Q: What does r2SCANh+SOC give for Ba2CuAgCd2S5 (Cm) (biaxially strained by +2.25% in the (001) plane)?
A: The calculated band gap is 1.88 eV.

Task: estimate the r2SCAN meta-GGA result for CaYbCo4Ge4 (Cmmm).
Answer: calculated band gap 0.00 eV

Task: estimate the SOGGA result for CsHgBiBr3Cl3 (P1).
Answer: calculated band gap 2.72 eV

Q: What does DFT-LDA give for WV3C4 (Pmm2)?
A: The calculated band gap is 0.00 eV.

Task: estimate the HISS+SOC result for In5NP3As (Imm2).
Answer: calculated band gap 0.88 eV

Q: What does optB86b-vdW give for ScAgS2 (R-3m)?
A: The calculated band gap is 1.18 eV.

Task: estimate the HSE12 result for CaAu2In2 (I4/mmm).
Answer: calculated band gap 0.00 eV

Task: estimate the HISS result for Lu2PbI2 (R-3m) (biaxially strained by -2.25% in the (0001) plane).
Answer: calculated band gap 0.29 eV

Q: What does HSE06 hybrid DFT give for RhSn (P63/mmc)?
A: The calculated band gap is 0.00 eV.

Task: estimate the HSE06 hybrid DFT result for Hf2GeTiO8 (Cmm2).
Answer: calculated band gap 3.79 eV

Task: estimate the HSE06 hybrid DFT result for NbWSiC3 (P3m1) (+1.6% biaxial strain in the (10-10) plane, other dimensions held).
Answer: calculated band gap 0.00 eV

Task: estimate the r2SCAN+rVV10 result for 6H-cadmium iodide (P3m1).
Answer: calculated band gap 2.67 eV
Measurements on CdI2 (phase not stated) find a band gap of 3.1 eV (bulk).

Q: What does WC give for CdZn7O8 (P3m1)?
A: The calculated band gap is 0.25 eV.

Q: What does r2SCANh give for NaCd2InSe3S (Cm) (cell parameters taken from NaCd2GaSe3S)?
A: The calculated band gap is 2.16 eV.

Task: estimate the HSE06 hybrid DFT result for KGaTe2 (I4/mcm).
Answer: calculated band gap 1.47 eV

Q: What does r2SCAN+rVV10 give for cobalt monosilicide (Immm)?
A: The calculated band gap is 0.00 eV.

Q: What does WC give for ScZrAuZn (P4mm)?
A: The calculated band gap is 0.00 eV.

Q: What does DSH give for CsZnTlH4 (I4mm)?
A: The calculated band gap is 2.73 eV.

Task: estimate the DD-r2SCANH result for strontium hafnate (Cmcm).
Answer: calculated band gap 5.74 eV
Measurements on SrHfO3 (cubic perovskite, Pm-3m) find a band gap of 6.1 eV.

Task: estimate the HSE06 hybrid DFT result for ZnIn2ZrN4 (I-4) (cell parameters taken from ZnSc2ZrN4).
Answer: calculated band gap 2.54 eV

Task: estimate the r2SCAN meta-GGA result for Al2AsSb (R3m) (+3% [0001] uniaxial strain, lateral dimensions fixed).
Answer: calculated band gap 0.75 eV

Task: estimate the DFT (PBEsol) result for Pb3GeTe8 (P422).
Answer: calculated band gap 0.00 eV

Task: estimate the DFT (PBEsol) result for Ag3AuAl4 (P4/mmm).
Answer: calculated band gap 0.00 eV

Task: estimate the HISS result for VTi2S3Se3 (P3m1).
Answer: calculated band gap 0.00 eV